When an isolated Ne⁰–Ru⁰ atom pair (lowest electronic state found, classical scattering by the repulsive part of the potential, by centre-of-mass energy) is calculated with scalar-relativistic CCSD(T) (remark: not checked against measurements), the diffusion cross section at 100 eV is 3.12 Å², the diffusion cross section at 300 eV is 1.80 Å², the diffusion cross section at 1000 eV is 0.914 Å² and the diffusion cross section at 3000 eV is 0.430 Å².

When the reaction CHCHC(C(C)(CH))CHCHC* → CHCHCCHCHC* + CHCC* on Ru(10-11) is calculated with harmonic transition-state theory on RPBE//rev-vdW-DF2, the log10(k1/s⁻¹), forward step, T = 200 °C is 3.0, the log10(k1/s⁻¹), forward step, T = 300 °C is 4.9, the log10(k1/s⁻¹), forward step, T = 400 °C is 6.2 and the log10 of the reverse rate constant in s⁻¹ at 300 °C, per site at unit coverages is -3.0.

We ran rev-vdW-DF2 on the reaction Rh(acac)(CO)2* → Rh(CH3C(O)CHC(CH2)O)(CO)2* + H* on Si-terminated MnP-type RhSi(011) (axes b < a < c) (acac: acetylacetonate) and found that its r(C···H) of the scissile bond in the transition structure is 1.53 Å, its imaginary frequency of the transition state (magnitude, rigid slab) is 541 cm^-1, its net Bader charge of the adsorbate at the transition state is -1.67 e and its ZPE correction to the forward barrier is -0.15 eV.

When the gas-phase reaction BEtCl2 → BEtCl + Cl is calculated with a collision-limit estimate on ωB97M(2)//PBE0-D3(BJ) (remark: not checked against measurements), the common logarithm of an upper bound on the high-pressure-limit rate constant in s⁻¹ at 200 °C is -39.2, the common logarithm of an upper bound on the high-pressure-limit rate constant in s⁻¹ at 300 °C is -29.3 and the common logarithm of an upper bound on the high-pressure-limit rate constant in s⁻¹ at 400 °C is -22.4.

We ran rev-vdW-DF2 on a 6-atom Mn cluster on bare GaN(10-10) (unreacted with the surface) (remark: the same calculation in r2SCAN+rVV10 missed its lab check; a larger cell may hold a lower, longer shape; the flat form isn't level) and found that its energy of the heaped or upright form less the flat-lying form is 0.38 eV.

We ran transition-state theory on CCSD(T)//PBE0-D3(BJ) on the gas-phase reaction SiMe3(NC4H8) + HF → SiMe3F + pyrrolidine (NC4H8: pyrrolidino) (remark: not checked against measurements; the barrier from the reactants' complex may be much higher) and found that its log10 of the pseudo-first-order rate constant in s⁻¹ at 100 Pa of co-reactant and 200 °C is 0.1, its log10 of the pseudo-first-order rate constant in s⁻¹ at 100 Pa of co-reactant and 300 °C is 0.4 and its log10 of the pseudo-first-order rate constant in s⁻¹ at 100 Pa of co-reactant and 400 °C is 0.7.

When bis(tert-butylimido)bis(dimethylamido)molybdenum adsorbed on a full inhibitor layer of acetic acid (bound by AcOH → C2H3O2* + ½ H2; 5.6 per nm²), less one molecule per cell, on clean TiN(100) (1.78 nm² cell) is calculated with transition-state theory on rev-vdW-DF2//r2SCAN+rVV10 (remark: not checked against measurements; with estimated vibrations), the Arrhenius Ea for molecular desorption at 250 °C is 0.83 eV, the base-10 logarithm of the rate constant for desorption of the intact molecule in s⁻¹ at 150 °C is 9.8, the base-10 logarithm of the rate constant for desorption of the intact molecule in s⁻¹ at 250 °C is 11.7 and the base-10 logarithm of the rate constant for desorption of the intact molecule in s⁻¹ at 350 °C is 13.0.

We ran PBE0-D3(BJ)//ωB97X-D3(BJ) on gaseous LuI3 (name: lutetium triiodide) (remark: not checked against measurements; probably a little low, as the bonds to iodine come out too short) and found that its vertical electron affinity is 1.60 eV and its anion vertical electron detachment energy (VEDE) is 1.83 eV.

When aniline adsorbed on Ir(111), with a quarter layer of O in fcc hollows (2×2) (coverage 0.98 per nm², intact) is calculated with r2SCAN+rVV10 (remark: a bond of the surface opens), the min. d(C–Ir), adsorbate C to surface Ir is 2.13 Å, the min. d(N–Ir), adsorbate N to surface Ir is 2.14 Å, the min. d(C–O), adsorbate C to surface O is 1.39 Å, the largest change in C-C bond length on adsorption is 0.129 Å, the largest change in d(C–N) from the free to the adsorbed molecule is 0.046 Å and the largest change in d(C–H) from the free to the adsorbed molecule is 0.022 Å.

When one H atom captured in an O vacancy in a-InGaZnO_x (In:Ga:Zn = 1:4:1) (charge 0, with H bonded to Ga at 1.57 Å, and 2.48 Å from the nearest O) is calculated with r2SCAN (remark: a learned potential made the glass), the Bader charge of H is -0.41 e.

We ran PBE0-D3(BJ) on r2SCAN+rVV10 geometries on one NH3 molecule in porous OSG (SiCOH) network of composition Si27C18O45H54 with three Si atoms for every two methyl groups (at one cell's bottleneck, centred 2.69 Å from the nearest atom of the undisturbed glass, closest contact H to O 2.36 Å) (remark: not checked against measurements; the glass is a bond-switching model; the top is approximate, as no saddle converged) and found that its activation energy for permeation, from the gas phase to the top of the easiest path through the glass is -0.27 eV and its percolation barrier for diffusion through the glass, measured from the deepest site is 0.13 eV.

We ran PBE0-D3(BJ) on the gas-phase reaction Nb(NtBu)(OiPr)3 → Nb(NtBu)H(OiPr)2 + Me2CO and found that its magnitude of the imaginary vibrational frequency at the first-order saddle point is 87 cm^-1, its RTS(C-H) for bond breaking is 2.247 Å, its RTS(Nb-O) for bond breaking is 2.356 Å and its r‡(Nb···H), forming is 1.844 Å.

We ran transition-state theory on ωB97M-V//r2SCAN+rVV10 on the reaction O-H* + SiHCl3 → O-SiCl3* + H2 on model SiOCH: methylated a-SiO2, 2.8 Si-CH3 nm⁻², 1.4 OH nm⁻² (1.45 nm² cell, gas at 10 Pa) (remark: r2SCAN+rVV10 missed its lab check on sticking probabilities; one patch of a glass that a learned potential made; the slab may have a lower form; with estimated vibrations) and found that its log10 k_fwd (k_fwd in s⁻¹, adsorbed reactant) at 250 °C is -4.4.

We ran HSE06 on r2SCAN+rVV10 geometries on wurtzite Ga0.75Sc0.25N alloyed with In at 4.17% of the cation sites (stress-free, one quasi-random Ga34Sc12In2N48 cell, lowest unconstrained path found for polarization reversal in 48 formula units) and found that its calculated energy band gap (at the transition state) is 3.12 eV.

When an isolated Al⁰–Xe⁰ atom pair (lowest electronic state found, relative to the separate atoms) is calculated with scalar-relativistic LDA (remark: not checked against measurements), the potential energy of interaction with the atoms 0.25 Å apart is 7456.8 eV, the potential energy of interaction with the atoms 0.3 Å apart is 4970.4 eV, the potential energy of interaction with the atoms 0.35 Å apart is 3437.6 eV, the potential energy of interaction with the atoms 0.4 Å apart is 2422.9 eV, the potential energy of interaction with the atoms 0.45 Å apart is 1757.4 eV and the potential energy of interaction with the atoms 0.5 Å apart is 1308.8 eV.

When the product complex of the gas-phase ligand exchange AlF3 + SiCl4 → AlClF2 + SiCl3F (singlet) is calculated with ωB97X-D3(BJ), the Si-F bond distance (bond that forms during the reaction) is 1.65 Å and the MBO(Si–F) for the bond formed during the reaction is 0.89.

We ran binary-encounter-Bethe (BEB) theory on Hartree-Fock orbitals with an ωB97M-V threshold on gaseous GaH3(PH3) (name: trihydrido(phosphine)gallium) (remark: not checked against measurements) and found that its electron-impact ionization rate constant (Maxwellian EEDF, Te = 2 eV) is 3e-16 m³/s, its electron-impact ionization rate constant (Maxwellian EEDF, Te = 3 eV) is 2.4e-15 m³/s, its electron-impact ionization rate constant (Maxwellian EEDF, Te = 5 eV) is 1.5e-14 m³/s and its electron-impact ionization rate constant (Maxwellian EEDF, Te = 10 eV) is 7.1e-14 m³/s.

When the band of the O-H stretch of hydrogen-bonded OH bonded to two Hf (the higher in wavenumber of 2 such; one mode per cell) at the reacting site after the step O-H* + HfI4 → O-HfI3* + HI on hydroxylated monoclinic HfO2(-111) slab carrying 2.3 bridging and 2.3 terminal OH groups per square nanometer (1.3 nm² cell) is calculated with r2SCAN+rVV10 (remark: such values missed their lab check in r2SCAN+rVV10; the product may have lower forms), the harmonic frequency is 3545 cm^-1 and the harmonic frequency with H replaced by D is 2582 cm^-1.

We ran scalar-relativistic r2SCAN on an isolated pair of neutral N and Re atoms (lowest electronic state found, the interaction energy over the bare nuclei's repulsion) (remark: not checked against measurements; lacks spin-orbit coupling, which matters here) and found that its ratio of the interatomic potential to the unscreened nuclear Coulomb repulsion at 1.4 Å is -0.000537 and its ratio of the interatomic potential to the unscreened nuclear Coulomb repulsion at 1.5 Å is -0.000958.

We ran HSE06-D3(BJ)//r2SCAN+rVV10 on the reaction O-H* + Ru(tmm)(CO)3 → O-Ru(CO)3(tmm·H)* (Ru(tmm)(CO)3 = tricarbonyl(trimethylenemethane)ruthenium) at a full inhibitor layer of (dimethylamino)trimethylsilane (bound by SiMe3(NMe2) + H* → SiC3H9* + C2H7N; 3.0 per nm²), less one molecule per cell, on hydroxylated m-ZrO2(-111) with 4.5 bridging OH/nm² (1.33 nm² cell) (remark: not checked against measurements) and found that its apparent activation energy relative to the separated reactants is 0.43 eV, its activation energy Ea referenced to the adsorbed state is 1.30 eV, its ΔE‡ shift of the TS level by the inhibitor (inhibited − uninhibited, best site on each) is 0.24 eV and its energy of the adsorbed products relative to the separated reactants is -0.03 eV.

When the reaction InCl3(PEt3)* + 3 H* (on O) → In vacancy holding 3 H + InCl3(PEt3)(g) at a top In atom (originally bonded to 5 O) on bare bixbyite In2O3(111) (1.78 nm² cell) is calculated with rev-vdW-DF2//r2SCAN+rVV10 (remark: not checked against measurements; a state may be metastable; the last uptake includes an O atom's return to its site), the E_des of the etch product is 2.40 eV.

When polar Pca2₁ HfO2 containing In on 12.5% of cation sites together with compensating O-site vacancies on 3.12% of O sites (stress-free, one quasi-random Hf28In4O62 cell, single domain, axis 1 the long one and 3 along the polarization as counted from fluorite) is calculated with r2SCAN (remark: not checked against measurements), the piezoelectric strain coefficient d33 is -1.6 pm/V, the piezoelectric strain coefficient d31 is -4.0 pm/V, the piezoelectric strain coefficient d32 is -1.1 pm/V, the piezoelectric strain coefficient d15 is -2.6 pm/V, the piezoelectric strain coefficient d24 is 7.0 pm/V and the effective thin-film piezoelectric constant d33,f, clamped in plane, along c is -3.01 pm/V.

We ran r2SCAN ΔSCF on the O atom (of those within 4 Å) whose 1s level changes most at an O vacancy (charge 0) in amorphous multicomponent oxide with In, Ga and Zn cations in a mole ratio of 2:1:1 (remark: not checked against measurements; a learned potential made the glass; some sites may ionize in a larger cell; some sites include a lasting rearrangement of the glass) and found that its O 1s core-level shift (CLS) from the mean O 1s binding energy of the defect-free film, averaged over the 4 sites with 2 In and 1 Zn nearest neighbours is -0.49 eV.

When wurtzite AlN with 8.33% Ca and 8.33% Si on the cation sublattice ((0001) film at -1% biaxial strain, one quasi-random Al40Ca4Si4N48 cell) is calculated with HSE06 on r2SCAN+rVV10 geometries (remark: this method missed its lab check), the calculated energy band gap (counting any defect levels) is 4.47 eV.

We ran optB88-vdW//rev-vdW-DF2 on Mo(CH3)Cl2 on Mo(110) (remark: the same calculation in rev-vdW-DF2 missed its lab check; some starts fell apart, so it may be short-lived) and found that its formation energy taking Mo(s), CH4(g), HCl(g) and H2(g) as the reference states is -2.46 eV.

When tetrakis(dimethylamido)hafnium adsorbed on a full inhibitor layer of benzotriazole (bound by benzotriazole + NH2* → C6H4N3* + NH3; 3.4 per nm²) on amorphous Si3N4 with surface densities of 4.3 NH2 and 4.3 NH per nm² (1.16 nm² cell) is calculated with r2SCAN+rVV10 (remark: one patch of a glass that a learned potential made; the slab has a lower form), the minimum interatomic distance between N of the adsorbed molecule and H of the inhibitor layer is 2.33 Å, the Hf height of the precursor above the pristine layer's top heavy atom is 2.1 Å and the net molecular charge in the adsorbed state (Bader partitioning) is 0.01 e.

When the oxidation of the Ge–Ge bond in the germanium cluster model Ge(GeH3)(OH)2–GeH3 by peracetic acid in aqueous solution (3 further explicit waters, etchant at 1 mol/L, multistep oxidation) is calculated with LC-ωPBE-D3(BJ)/SMD//B3LYP-D4 (remark: this method missed its lab check; ωB97M-V's barriers for Ge and SiGe are far above those from measured etch rates), the Δ‡G at 25 °C (greatest increase from the reactants or any preceding local minimum) is 136.3 kJ mol⁻¹ and the log10 of the reaction rate per bond in 1/s from the Eyring equation at 25 °C with 1 M etchant is -11.1.

When the reaction ScI* → Sc* + I* on Al/Sc-terminated Al3Sc(111) precovered with 13.8 Al per nm² (1.16 nm² cell) is calculated with r2SCAN+rVV10//rev-vdW-DF2 (remark: the same calculation in rev-vdW-DF2 missed its lab check on clean surfaces' barriers; the saddle has no imaginary mode on a rigid slab; the clean surface's value is doubtful), the transition-state energy relative to that on the clean surface, both referenced to the gas phase is 0.76 eV.

When the point defect Si_{Hf} in hafnon (hafnium silicate) (charge +2, spin 1, about C1 symmetry, nucleus: O with 1 Si at 1.72 Å and 1 Hf at 2.38 Å, with the most spin) is calculated with HSE06 (remark: a lower, rearranged state exists), the ¹⁷O hyperfine coupling (Axx + Ayy + Azz)/3 is -23.0 MHz, the ¹⁷O anisotropic HFCC A_aniso (A∥ = A_iso + 2A_aniso) is -64.7 MHz, the ¹⁷O nuclear quadrupole coupling e²Qq/h is -14.1 MHz, the nuclear quadrupole coupling asymmetry η is 0.37, the atomic spin population (Voronoi partitioning) is 0.872 electrons and the s-orbital spin population in the atom's PAW sphere is 0.012 electrons.

We ran r2SCAN on a free-standing 1.07 nm thick (001) film of Al3Ti (I4/mmm) (D022 structure, 5 atomic layers, both faces Al-terminated) and found that its relaxed d_1,2 (top layer = 1) is 2.044 Å, its relaxed d_2,3 (top layer = 1) is 2.110 Å and its relaxed d_3,4 (top layer = 1) is 2.110 Å.

When a surface N atom (bonded to H and Al, and to Si of the adsorbate; level with the adsorbate-free surface's top heavy atom) beside the adsorbed product of the step N-H* + SiH2Cl2 → N-SiH2Cl* + HCl on (10-10)-oriented AlN whose outermost Al atoms each carry one NH2 and whose outermost N atoms each carry one H (coverage 1.08 per nm²) is calculated with r2SCAN+rVV10 (remark: the product may have lower forms), the nitrogen–hydrogen bond length is 1.02 Å, the nitrogen–aluminum bond length is 1.81 Å and the distance from surface N to the bonded Si atom of the adsorbate is 1.70 Å.

When an isolated Li⁰–Cs⁰ atom pair (lowest electronic state found, the interaction energy over the bare nuclei's repulsion) is calculated with scalar-relativistic r2SCAN (remark: not checked against measurements), the ratio of the interatomic potential to the unscreened nuclear Coulomb repulsion at 0.8 Å is 0.0338, the ratio of the interatomic potential to the unscreened nuclear Coulomb repulsion at 0.9 Å is 0.0260, the ratio of the interatomic potential to the unscreened nuclear Coulomb repulsion at 1 Å is 0.0204, the ratio of the interatomic potential to the unscreened nuclear Coulomb repulsion at 1.1 Å is 0.0163, the ratio of the interatomic potential to the unscreened nuclear Coulomb repulsion at 1.2 Å is 0.0129 and the ratio of the interatomic potential to the unscreened nuclear Coulomb repulsion at 1.3 Å is 0.0102.